Within r²SCAN on r²SCAN+rVV10 geometries, a C atom (bonded to H, 2 C and Co; one of 5 alike) of intact adsorbed CoCp(CO)2 on dried amorphous SiO$_{2}$ substrate with exposed, strained silicon sites and 1.4 × 10¹⁴ free OH groups per cm² (θ = 0.69 nm⁻²) (remark: one small patch, and a learned potential made the glass; the surface is metastable, as it has a lower form; at best metastable, as a reacted form is lower) is found to have a Bader effective charge of carbon in the ground state of -0.05 e, a final-state Bader charge of C, including the core-hole charge of -1.23 e, an increase in the adsorbate's Bader electron population with the core hole (an overestimate of the charge transfer) of 0.18 and a range of initial-state C 1s core-level shifts among like atoms (max − min) of 0.26 eV.